DFT results

CaSc2Y in No. 99 by r2SCAN => density of states at the Fermi level 0.44 per eV per atom
Cu2InTi2 in No. 127 by r2SCAN => net magnetic moment μ 0.00 μ_B/atom